r²SCAN+rVV10 gives Hf3C2O (C2/m) an energy of formation of -1.73 eV per atom. r²SCAN predicts that LaIr2As2 (P4/nmm) has a shear modulus of 66 GPa and a Young's modulus of 174 GPa. r²SCAN+rVV10 gives Ca3Al3N5 (P-1) a calculated Kane energy of the transition across the least direct gap of 0.00 eV. HSE06 gives Ba4Ta2O9 (C2/c) a net moment of 0.00 μB per atom.